* AlTc$_{2}$Ti$_{3}$ in P4/mmm, no. 123: r2SCAN mean atomic volume 15.3 Å³ per atom